According to HSE06 ΔSCF on r²SCAN+rVV10 geometries, a C atom (in C2H2; bonded to H and C, and to C of the surface) of reacted C2H2 (turned into C3H5 (with CH3 from the slab, on Si)) on trimethylsilylated α-cristobalite SiO2(101) (2.4 OSiMe3/nm², 2.4 OH/nm²) (coverage 0.61 per nm²) (remark: not checked against measurements; one of several forms of this termination; other products may be lower) has a BE(C 1s) − BE(C 1s of C bonded to H and C in gaseous C2H2) of -2.10 eV. According to RPBE ΔSCF on r²SCAN+rVV10 geometries, a C atom (in C8H21N2Si; bonded to 3 H and C; one of 3 alike) of reacted SiH2(NEt2)2 (split into C8H21N2Si (on W) and H (on W)) on bare W(110) (coverage 0.67 per nm²) (remark: not checked against measurements; other products may be lower; the hole is probably overscreened in this small cell; a charge-transfer final state, so the main line may lie higher) has a core-level C 1s binding-energy shift (relative to C bonded to 3 H and C in gaseous SiH2(NEt2)2, after adding the adsorbate-free surface's work function) of 0.13 eV. At the PBEsol ΔSCF on r²SCAN+rVV10 geometries level, a C atom (bonded to 4 F) of intact adsorbed CF4 on bare (0001) face of beta-Si3N4 (coverage 0.67 per nm²) (remark: not checked against measurements; the surface is metastable, as it has a lower form; at best metastable, as a reacted form is lower; less sure, as electrons probably drifted into a level that the hole pulls down) shows a ΔE_B(C 1s) relative to C bound to 4 F in CF4(g) of -0.64 eV. According to r²SCAN ΔSCF on r²SCAN+rVV10 geometries, a C atom (in C3H10NOSn; bonded to 3 H and N; one of 2 alike) of the adsorbed product of the step O-SnMe(NMe2)2* + H2O → O-SnMe(NMe2)(OH)* + HNMe2 (earlier: SnMe(NMe2)3 binds at O-H and loses NMe2 as HNMe2) on hydroxyl-covered wurtzite-type ZnO(0001) bearing 5.6 bridge-bonded OH groups per square nanometer (coverage 0.92 per nm²) (remark: not checked against measurements; the slab has an unscreened polarization field; the product may have lower forms) has a core-level C 1s binding-energy shift (relative to C bonded to 3 H and N in gaseous SnMe(NMe2)3) of -1.91 eV, an initial-state part of the C 1s shift (relative to C bonded to 3 H and N in gaseous SnMe(NMe2)3) of -0.67 eV and a final-state (screening) part of the C 1s shift (relative to C bonded to 3 H and N in gaseous SnMe(NMe2)3) of -1.24 eV. According to r²SCAN ΔSCF on r²SCAN+rVV10 geometries, a C atom (in C7H9Ru; bonded to 3 H and C) of the adsorbed product of the step Ru(EtCp)2 → Ru(EtCp)* + EtCp* on Ir(111), with a quarter layer of O in fcc hollows (2×2) (coverage 0.98 per nm²) (remark: not checked against measurements; the product may have lower forms) has a core-level C 1s binding-energy shift (relative to C bonded to 3 H and C in gaseous Ru(EtCp)2, after adding the adsorbate-free surface's work function) of 0.12 eV, an initial-state part of the C 1s shift (relative to C bonded to 3 H and C in gaseous Ru(EtCp)2, after adding the adsorbate-free surface's work function) of 1.68 eV and a final-state (screening) part of the C 1s shift (relative to C bonded to 3 H and C in gaseous Ru(EtCp)2, after adding the adsorbate-free surface's work function) of -1.56 eV. According to PBEsol ΔSCF on r²SCAN+rVV10 geometries, a C atom (bonded to H and 2 C; one of 5 alike) of intact adsorbed aniline on amorphous Ta2O5 surface at a coverage of 4.7 OH per nm² (coverage 0.79 per nm²) (remark: not checked against measurements; one small patch, and a learned potential made the glass; the surface is metastable, as it has a lower form) has a ΔE_B C 1s vs. gas-phase aniline C bonded to H and 2 C, mean over 5 such atoms of -0.49 eV. At the PBEsol ΔSCF on r²SCAN+rVV10 geometries level, a C atom (bonded to H and 2 C, and to Ga of the surface) of intact adsorbed acetylacetone (enol) on bare β-Ga2O3(010) (coverage 0.73 per nm²) (remark: not checked against measurements; the surface is metastable, as it has a lower form; at best metastable, as a reacted form is lower; a bond of the surface opens) shows a C 1s core-level shift with respect to the C bound to H and 2 C atoms in gaseous Hacac of -0.14 eV. According to HSE06 ΔSCF on r²SCAN+rVV10 geometries, a C atom (bonded to 3 H and C; one of 4 alike) of intact adsorbed SiH2(NEt2)2 on hydroxylated monoclinic HfO2(-111), with 2.3 terminal OH and 2.3 bridging OH per nm² (coverage 0.57 per nm²) (remark: not checked against measurements) has a core-level C 1s binding-energy shift relative to C bonded to 3 H and C in gaseous SiH2(NEt2)2 of -0.71 eV. At the r²SCAN ΔSCF on r²SCAN+rVV10 geometries level, a C atom (bonded to H and 2 C, and to Pt of the surface) of intact adsorbed acetylacetone (enol) on bare Pt(111) (coverage 0.94 per nm²) (remark: not checked against measurements) shows a core-level C 1s binding-energy shift (relative to C bonded to H and 2 C in gaseous Hacac, after adding the adsorbate-free surface's work function) of -0.28 eV, an initial-state part of the C 1s shift (relative to C bonded to H and 2 C in gaseous Hacac, after adding the adsorbate-free surface's work function) of 2.60 eV and a final-state (screening) part of the C 1s shift (relative to C bonded to H and 2 C in gaseous Hacac, after adding the adsorbate-free surface's work function) of -2.88 eV. According to r²SCAN ΔSCF on r²SCAN+rVV10 geometries, a C atom (in C2H5S; bonded to 3 H and C) of reacted EtSH (split into C2H5S (on Al) and H (on O)) on bare a-Al2O3 (coverage 0.90 per nm²) (remark: not checked against measurements; one small patch, and a learned potential made the glass; other products may be lower) has a C 1s core-level shift (CLS) with respect to carbon bonded to 3 H and one C in the free ethanethiol molecule of -1.13 eV, an initial-state part of the C 1s shift (relative to C bonded to 3 H and C in gaseous EtSH) of -0.22 eV and a final-state (screening) part of the C 1s shift (relative to C bonded to 3 H and C in gaseous EtSH) of -0.91 eV. According to r²SCAN ΔSCF on r²SCAN+rVV10 geometries, a C atom (in C2H6Al; bonded to 3 H and Al, and to Pd of the surface) of the adsorbed product of the step AlMe3 → AlMe2* + Me* on clean Pd(111) (coverage 0.95 per nm²) (remark: not checked against measurements; the product may have lower forms) has a C 1s CLS (reference: C bonded to 3 H and Al in TMAl gas, WF of the adsorbate-free surface added) of -0.78 eV, an initial-state part of the C 1s shift (relative to C bonded to 3 H and Al in gaseous AlMe3, after adding the adsorbate-free surface's work function) of 2.45 eV and a final-state (screening) part of the C 1s shift (relative to C bonded to 3 H and Al in gaseous AlMe3, after adding the adsorbate-free surface's work function) of -3.23 eV. At the PBEsol ΔSCF on r²SCAN+rVV10 geometries level, a C atom (in C2H5; bonded to 3 H and C) of reacted ZnEt2 (split into C2H5Zn (on Ru) and C2H5 (on Ru)) on Ru(0001)-p(2×2)-O (θ = 1/4, hcp sites) (coverage 0.57 per nm²) (remark: not checked against measurements; other products may be lower) shows a C 1s CLS (reference: C bonded to 3 H and C in gas-phase Et2Zn, work function φ of the adsorbate-free surface added) of -0.76 eV. At the r²SCAN ΔSCF on r²SCAN+rVV10 geometries level, a C atom (in CH3; bonded to 3 H, and to 3 Rh of the surface) of the adsorbed product of the step Pt(MeCp)Me3 → Pt(MeCp)Me2* + Me* on clean Rh(111) (coverage 1.01 per nm²) (remark: not checked against measurements; the product may have lower forms) shows a core-level C 1s binding-energy shift (relative to C bonded to 3 H and C in gaseous Pt(MeCp)Me3, after adding the adsorbate-free surface's work function) of -1.66 eV, an initial-state part of the C 1s shift (relative to C bonded to 3 H and C in gaseous Pt(MeCp)Me3, after adding the adsorbate-free surface's work function) of 1.86 eV and a final-state (screening) part of the C 1s shift (relative to C bonded to 3 H and C in gaseous Pt(MeCp)Me3, after adding the adsorbate-free surface's work function) of -3.52 eV. According to PBEsol ΔSCF on r²SCAN+rVV10 geometries, a C atom (in C4H10AlO; bonded to H, O and 2 C) of the adsorbed product of the step O-H* + AlMe2(OiPr) → O-AlMe(OiPr)* + CH4 on germanium (100) surface (2×1) whose dimers each carry one hydrogen atom and one OH group, with all the groups on the same side of the row (coverage 0.78 per nm²) (remark: not checked against measurements; the product may have lower forms) has a C 1s core-level shift with respect to C bound to H, O and 2 C in gas-phase dimethylaluminum isopropoxide of -1.31 eV. According to r²SCAN ΔSCF on r²SCAN+rVV10 geometries, a C atom (bonded to 2 H and 2 C; 2.7 Å above the adsorbate-free surface's top heavy atom) of intact adsorbed Ru(EtCp)2 on structurally distorted (100)-oriented cubic TaN with a bare surface (coverage 0.65 per nm²) (remark: not checked against measurements; the thin slab distorts; the surface is metastable, as it has a lower form; a lower magnetic state wasn't used; partly dissociated, with a bond stretched by over 18%; the slab is probably too thin, so it may be 0.4 eV off; a bond of the surface opens) has a core-level C 1s binding-energy shift (relative to C bonded to 2 H and 2 C in gaseous Ru(EtCp)2, after adding the adsorbate-free surface's work function) of -1.50 eV, an initial-state part of the C 1s shift (relative to C bonded to 2 H and 2 C in gaseous Ru(EtCp)2, after adding the adsorbate-free surface's work function) of 0.63 eV and a final-state (screening) part of the C 1s shift (relative to C bonded to 2 H and 2 C in gaseous Ru(EtCp)2, after adding the adsorbate-free surface's work function) of -2.13 eV. At the PBEsol ΔSCF on r²SCAN+rVV10 geometries level, a C atom (bonded to 2 H, N and C) of intact adsorbed EtNH2 on clean RuAl(110) surface (coverage 1.00 per nm²) (remark: not checked against measurements) shows a core-level C 1s binding-energy shift (relative to C bonded to 2 H, N and C in gaseous EtNH2, after adding the adsorbate-free surface's work function) of -0.53 eV. According to RPBE ΔSCF on r²SCAN+rVV10 geometries, a C atom (bonded to 2 H, C and Zn, and to Ni of the surface) of intact adsorbed ZnEt2 on bare (010) surface of NiSi (space group Pnma, b < a and b < c) (coverage 0.44 per nm²) (remark: not checked against measurements; the thin slab distorts; the surface is metastable, as it has a lower form; at best metastable, as a reacted form is lower) has a core-level C 1s binding-energy shift (relative to C bonded to 2 H, C and Zn in gaseous ZnEt2, after adding the adsorbate-free surface's work function) of -1.33 eV. According to PBEsol ΔSCF on r²SCAN+rVV10 geometries, a C atom (in C2H5; bonded to 2 H and C, and to Zr of the surface; C-C 1.53 Å, C-surface Zr 2.39 Å) of the adsorbed product of the step ZnEt* → Zn* + Et* (earlier: ZnEt2 dissociates at its bond to Et) on pristine monoclinic ZrO2(-111) (coverage 0.75 per nm²) (remark: not checked against measurements; the product may have lower forms) has a ΔE_B(C 1s) versus C bonded to 3 H and C in ZnEt2 vapour of -2.15 eV. According to RPBE ΔSCF on r²SCAN+rVV10 geometries, a C atom (bonded to 3 H and O; one of 4 alike) of intact adsorbed Ge(OMe)4 on clean Cu(111) (coverage 1.14 per nm²) (remark: not checked against measurements; at best metastable, as a reacted form is lower; the hole is probably overscreened in this small cell; a charge-transfer final state, so the main line may lie higher) has a core-level C 1s binding-energy shift (relative to C bonded to 3 H and O in gaseous Ge(OMe)4, after adding the adsorbate-free surface's work function) of -1.25 eV. At the PBEsol ΔSCF on r²SCAN geometries level, the C_{As}-As_{Ga} complex in cubic GaAs (charge +1, atom: C with 1 As at 2.01 Å and 3 Ga at 2.12 Å, part of the defect) (remark: such values missed their lab check; one k-point can split like atoms by about 0.3 eV; less sure, as charge may have moved towards the hole) shows a C 1s core-level binding energy shift relative to substitutional C on the As site in charge state -1 of 1.19 eV. According to HSE06 ΔSCF on r²SCAN+rVV10 geometries, a C atom (bonded to 3 H and N; C-N 1.45 Å; one of 3 alike) of intact adsorbed HfCp(NMe2)3 on F-terminated Si(100)-(2×1) (one F per dimer atom) (coverage 0.85 per nm²) (remark: not checked against measurements; partly dissociated, with a bond stretched by over 18%; at best metastable, as a reacted form is lower) has a C 1s BE shift with respect to C attached to 3 H and one N in the free CpHf(NMe2)3 molecule of 0.78 eV. At the r²SCAN ΔSCF on r²SCAN+rVV10 geometries level, a C atom (bonded to 3 H and Si, and to Al of the surface) of intact adsorbed SiMe3(NMe2) on AlN(0001), with three F for every four top Al atoms (coverage 1.00 per nm²) (remark: not checked against measurements; the slab has an unscreened polarization field; a bond of the surface opens) shows a XPS chemical shift of C 1s with respect to C bonded to 3 H and one Si in gaseous (dimethylamino)trimethylsilane of 0.67 eV, a ΔBE_initial(C 1s) vs. C bonded to 3 H and Si in SiMe3(NMe2)(g) of 2.15 eV and a final-state contribution to the C 1s core-level shift relative to C bonded to 3 H and Si in gas-phase SiMe3(NMe2) of -1.48 eV. According to r²SCAN ΔSCF on r²SCAN+rVV10 geometries, a C atom (in a molecule with no bond to the surface; bonded to 2 H, C and Ga; one of 3 alike) of intact adsorbed GaEt3 on bare CoSi2(111), ending in a Si-Co-Si trilayer (coverage 0.91 per nm²) (remark: not checked against measurements; at best metastable, as a reacted form is lower; a charge-transfer final state, so the main line may lie higher) has a core-level C 1s binding-energy shift (relative to C bonded to 2 H, C and Ga in gaseous GaEt3, after adding the adsorbate-free surface's work function) of -2.01 eV and a final-state (screening) part of the C 1s shift (relative to C bonded to 2 H, C and Ga in gaseous GaEt3, after adding the adsorbate-free surface's work function) of -2.21 eV. At the HSE06 ΔSCF on r²SCAN+rVV10 geometries level, a C atom (in C2H6AlO; bonded to 2 H, C and Al) of the adsorbed product of the step O-AlEt2* + H2O → O-AlEt(OH)* + C2H6 (earlier: AlEt3 monomer binds at O-H and loses Et as C2H6) on hydroxylated (0001) slab of hexagonal La2O3 (OH coverage: 10.0 nm⁻²) (coverage 0.83 per nm²) (remark: not checked against measurements; one of several forms of this termination; the surface is metastable, as it has a lower form; the product may have lower forms; a little less sure, as it converged slowly) shows a C 1s binding energy shift relative to C bonded to 2 H, C and Al in gas-phase triethylaluminum of -1.49 eV. According to PBEsol ΔSCF on r²SCAN geometries, Pt_{Si} in 4H-SiC (4H polytype, charge +2, on the Si site with 4 C at 1.89 to 1.90 Å, atom: C with 3 Si at 1.91 to 1.92 Å and 1 Pt at 2.00 Å, 2.0 Å from the defect) (remark: such values missed their lab check; less sure, as charge may have moved towards the hole) has a ΔE_B(C 1s) relative to the same site in the perfect lattice of 1.62 eV and a C 1s XPS chemical shift vs. the mean of all carbon sites in the defect-free crystal of 1.64 eV. According to RPBE ΔSCF on r²SCAN+rVV10 geometries, a C atom (bonded to H and 2 C, and to Ta of the surface) of intact adsorbed pyridine on clean Ta(110) (coverage 0.81 per nm²) (remark: not checked against measurements) has a core-level C 1s binding-energy shift (relative to C bonded to H and 2 C in gaseous pyridine, 1.39 and 1.39 Å from its heavy neighbours, after adding the adsorbate-free surface's work function) of -1.44 eV. At the RPBE ΔSCF on r²SCAN+rVV10 geometries level, a C atom (bonded to H and 2 C, and to 2 Co of the surface; one of 2 alike) of intact adsorbed (benzene)(1,3-cyclohexadiene)ruthenium on bare Co(0001) (coverage 1.19 per nm²) (remark: not checked against measurements; partly dissociated, with a bond stretched by over 18%) shows a core-level C 1s binding-energy shift (relative to C bonded to H, 2 C and Ru in gaseous Ru(C6H6)(chd), C-C 1.42 to 1.43 Å, C-Ru 2.13 Å, after adding the adsorbate-free surface's work function) of -0.75 eV. At the PBEsol ΔSCF on r²SCAN+rVV10 geometries level, a C atom (bonded to 3 H and C; one of 8 alike) of intact adsorbed Ti(OiPr)4 on clean MgO(100) surface (coverage 0.57 per nm²) (remark: not checked against measurements) shows a core-level C 1s binding-energy shift (relative to C bonded to 3 H and C in gaseous Ti(OiPr)4) of -0.76 eV. At the r²SCAN ΔSCF level, the Mg_{C}-As_{C} complex in C (Fd-3m) (charge -1, atom: C with 3 C at 1.47 to 1.52 Å and 1 Mg at 1.82 Å, 1.8 Å from the defect) (remark: such values missed their lab check; one k-point can split like atoms by about 0.3 eV) shows a C 1s XPS chemical shift relative to the defect-free host of -3.76 eV, an initial-state C 1s binding-energy shift with respect to the pristine crystal of -3.68 eV and a core-hole screening component of the carbon 1s XPS chemical shift vs. the defect-free crystal of -0.08 eV. At the PBEsol ΔSCF on r²SCAN+rVV10 geometries level, a C atom (bonded to 3 H and Al; C-Al 1.97 Å) of intact adsorbed AlMe2Cl on clean anatase TiO2(101) (coverage 0.86 per nm²) (remark: not checked against measurements) shows a C 1s binding energy shift relative to C bonded to 3 H and Al in gas-phase AlMe2Cl of -1.62 eV.